[optB88-vdW//r2SCAN+rVV10] Cu₂O(100) with 5.6 bridging OH per 100 Å² (model for the native oxide on copper), reaction RuCp2 → C10H9Ru* + H* (by C-H scission; RuCp2 = bis(cyclopentadienyl)ruthenium), simulation cell cross-section 1.43 nm² (remark: not checked against measurements): reaction energy from the separated reactants to the adsorbed products, with the surface annealed = -0.80 eV
[rev-vdW-DF2] CH₃OH* + Br* → CH₃O* + HBr* on Mo(111) (remark: not checked against measurements): reaction energy with each species adsorbed separately = 1.38 eV
[rev-vdW-DF2//r2SCAN+rVV10] bare W(110), reaction HfCp(OMe)3 → Hf(C5H5)(OMe)2* + OMe* (HfCp(OMe)3 = (cyclopentadienyl)trimethoxohafnium), 1.13 nm² cell (remark: not checked against measurements): ΔE, separated reactants → adsorbed products = -3.39 eV
[r2SCAN+rVV10] amorphous Ta₂O₅ surface bearing 4.7 OH groups per nm², reaction O-H* + Hf(NMe2)4 → O-Hf(NMe2)3* + HNMe2 (Hf(NMe2)4 = tetrakis(dimethylamido)hafnium) at a full inhibitor layer of butanethiol (bound by BuSH + OH* → C4H9S* + H2O; 3.1 per nm²), less one molecule per cell,, simulation cell cross-section 1.27 nm² (remark: not checked against measurements; one patch of a glass that a learned potential made; other bonds change too; the slab has a lower form): ΔE, separated reactants → adsorbed products = -3.55 eV, overall reaction energy, separated reactants to separated products = -1.67 eV
[optB88-vdW//rev-vdW-DF2] reaction Si2H6* → 2 SiH3* on Si-terminated CoSi2(111) precovered with 16.1 Si per nm², cell cross-section 1.12 nm^2 (remark: not checked against measurements): reaction energy with each species adsorbed separately = -1.17 eV
[rev-vdW-DF2] formation of SiH* and Me-amd* from SiHN(C(CH₃)(NCH₃))(CH₃)* on the Si-terminated (011) facet of RhSi in the MnP structure (indexed with b < a < c), Me-amd: N,N'-dimethylacetamidinate (remark: not checked against measurements): reaction energy with each species adsorbed separately = 0.37 eV
[RPBE//rev-vdW-DF2] decomposition of adsorbed SiH₃SiH₂ to adsorbed SiH₃ and adsorbed SiH₂ on the Ru(0001) surface (remark: not checked against measurements; an adsorbate has partly split): reaction energy with each species adsorbed separately = -0.17 eV
[RPBE//rev-vdW-DF2] the reaction CH3NC* → CH2NC* + H* on Co/Si-terminated CoSi(100) (remark: not checked against measurements): reaction energy with each species adsorbed separately = 0.96 eV
[rev-vdW-DF2] dissociation of adsorbed SiH₂CH₃ to adsorbed CH₃ and SiH₂ on Si-terminated HfSi(210) (lattice constants b < c < a) (remark: not checked against measurements): reaction energy with each species adsorbed separately = 0.64 eV
[rev-vdW-DF2//r2SCAN+rVV10] amorphous Al₂O₃ surface bearing 7.2 OH groups per nm², reaction O-H* + MoCl5 → O-MoCl4* + HCl at a full inhibitor layer of benzotriazole (bound by benzotriazole + OH* → C6H4N3* + H2O; 3.6 per nm²), less one molecule per cell,, simulation cell cross-section 1.11 nm² (remark: not checked against measurements; one patch of a glass that a learned potential made; the slab has a lower form): overall reaction energy, separated reactants to separated products = -0.96 eV
[optB88-vdW//rev-vdW-DF2] reaction NiO(Cp)* → Ni(Cp)* + O* on Ni(111) (remark: this method puts whole depositions too far uphill): reaction energy with each species adsorbed separately = -0.14 eV
[r2SCAN+rVV10//rev-vdW-DF2] hydrogen loss from adsorbed CH₂NCH (CH₂NCH* → CH₂NC* + H*) on the Ni/Si-terminated NiSi(010) slab with bulk axes b < a < c (remark: not checked against measurements): reaction energy with each species adsorbed separately = 0.31 eV
[r2SCAN+rVV10] clean (111) surface of copper, reaction toluidine → C7H8N* + H* (by C-H scission; toluidine = p-toluidine), simulation cell cross-section 0.88 nm² (remark: not checked against measurements): ΔE, separated reactants → adsorbed products = -0.82 eV
[optB88-vdW//r2SCAN+rVV10] TiN (100), bare, reaction triazole → C2H2N3* + H* (by N-H scission, on the surface's metal atoms; triazole = 1,2,4-triazole), simulation cell cross-section 1.16 nm² (remark: not checked against measurements): ΔE, separated reactants → adsorbed products = -1.67 eV
[optB88-vdW//rev-vdW-DF2] *CHNH decomposition to *CH + *NH over the Si-terminated (021) facet of ZrSi₂ (lattice constants c < a < b) (remark: not checked against measurements): reaction energy with each species adsorbed separately = -1.28 eV
[ωB97M-V//r2SCAN+rVV10] amorphous HfO2 with 6.7 OH per nm², reaction O-H* + Hf(NEtMe)4 → O-Hf(NEtMe)3* + HNEtMe (Hf(NEtMe)4 = tetrakis(ethylmethylamido)hafnium) at a full inhibitor layer of aniline (bound by aniline + OH* → C6H6N* + H2O; 4.2 per nm²), less one molecule per cell,, 1.19 nm² cell (remark: not checked against measurements; a surface atom is drawn up, over an unknown barrier; one patch of a glass that a learned potential made): ΔE, separated reactants → adsorbed products = -0.77 eV, overall reaction energy, separated reactants to separated products = 0.46 eV